DFT results

Cd<sub>8</sub>S<sub>2</sub>Te<sub>5</sub>Se (space group P1) by PBEsol → volume 30.8 Å^3/atom
Pb<sub>3</sub>HgSe<sub>4</sub> (space group P4/mmm) by r2SCAN → DOS within ~0.2 eV of E<sub>F</sub> 0.107 states/eV per atom
Cs<sub>2</sub>Li<sub>2</sub>Cd<sub>2</sub>Se<sub>3</sub>S (space group C2) by r2SCAN (remark: without LO-TO splitting) → top zone-centre optical mode 337 1/cm
Ba3SrSn8 (space group Pmn21) by PBEsol → calculated band gap 0.00 eV
W<sub>3</sub>Ru (space group Pm-3n) by LDA → DOS within ~0.2 eV of E<sub>F</sub> 1.023 states/eV per atom
Sc<sub>2</sub>ZnC (space group P6<sub>3</sub>/mmc) by BEEF-vdW → volume 17.6 Å^3/atom
AlW<sub>2</sub>C<sub>2</sub> (space group Immm) by PBEsol → formation energy from the elements 0.12 eV/atom
La<sub>2</sub>NiSi (space group R3m) by LDA (VWN) → DOS within ~0.2 eV of E<sub>F</sub> 0.806 states/eV per atom, average Fermi velocity 2.723 10⁵ m/s
MgCd<sub>2</sub>ZnO<sub>4</sub> (space group R3m) by PBEsol → bulk modulus B<sub>0</sub> 113 GPa
LaScO<sub>3</sub> (space group R3c) by PBEsol → stiffness matrix element C33 158.8 GPa, stiffness matrix element C44 76.04 GPa, ν (Hill average) 0.268, longitudinal wave speed c<sub>L</sub> in a polycrystal 6.405 km s⁻¹, polycrystalline shear wave velocity 3.604 km s⁻¹, elastic Debye temperature θ<sub>D</sub> 505.2 K
Mg<sub>2</sub>TiCu (space group I4/mmm) by PET-OMat-S (machine-learned potential) → Voigt–Reuss–Hill shear modulus 38.75 GPa, Hill-averaged Young's modulus 97.35 GPa, stiffness matrix element C11 112.3 GPa, stiffness matrix element C12 36.25 GPa, stiffness matrix element C13 54.73 GPa, stiffness matrix element C33 83.66 GPa
CsK<sub>2</sub>ScP<sub>2</sub>O<sub>8</sub> (space group P-3m1), uniaxial strain ∥ [11-20]: +2.4% by HSEsol → calculated E<sub>g</sub> (direct) 6.208 eV, strain energy per atom 3.465 meV per atom, uniaxial tensile stress (negative in compression) 3.225 GPa